| Compound | Case | Functional | Remark | O 1s XPS binding energy shift (initial-state approximation) referenced to the mean of all O sites in the defect-free film [eV] | Initial-state O 1s core-level binding energy shift relative to the same atom in the defect-free structure [eV] |
|---|---|---|---|---|---|
| low-density amorphous InGaZnO4 (5.53 g/cm³) | O atom (neighbours Ga at 1.85 Å (which has 4 O), Zn at 2.03 Å (3 O), In at 2.07 Å (5 O); 3.57 Å from the defect) at an O vacancy holding one H (charge +1; as H on metal; the missing O was bonded to 3 In and 1 Zn; nearest metals In at 1.8 Å, In at 2.5 Å, In at 2.8 Å, In at 2.9 Å and Zn at 3.0 Å) | DFT-r2SCAN | not checked against measurements; a learned potential made the glass; without the cell's charged background, about 0.2 eV higher per unit of positive charge; with the core hole its sign may differ | -0.12 | 0.96 |